Computed values

4H-SiC(000-1), with one H on each top C atom, after adsorbing 1.0 HCl per nm² (0.98 nm² cell) was studied in r2SCAN+rVV10 (remark: a rebuilt layer, which a real surface needn't reach; on the hexagonally stacked one of this polytype's two terraces; this method missed its lab check on level shifts), where its shift of the vacuum level from the unmodified surface (against the potential deep in the slab) equals 0.74 eV.